First-principles data

bare cubic TaN(100), distorted, reaction MoO2Cl2 → MoO2Cl* + Cl* at a full inhibitor layer of bis(dimethylamino)dimethylsilane (bound by SiMe2(NMe2)2 → SiC4H12N* + C2H6N*; 1.3 per nm²), less one molecule per cell,, 1.54 nm² cell, gas at 10 Pa by transition-state theory on r²SCAN+rVV10 (remark: not checked against measurements; its electronic state is in doubt; the ideal slab's distortion is peculiar to this cell; with estimated vibrations) => log10 of the reaction probability at 400 °C 0.0
clean Pt(111) surface, tetrakis(dimethylamido)hafnium adsorbed on a full inhibitor layer of acetic acid (bound by AcOH → C2H3O2* + ½ H2; 7.2 per nm²), less one molecule per cell,, 1.67 nm² supercell by r²SCAN+rVV10 (remark: the inhibitors move aside, over an unknown barrier) => nearest-neighbor distance from the molecule's Hf to inhibitor C 2.63 Å, nearest-neighbor distance from the molecule's Hf to inhibitor O 2.22 Å, vertical distance of the precursor's Hf above the undisturbed layer's highest heavy atom 2.9 Å, Bader net charge of the adsorbate 0.68 e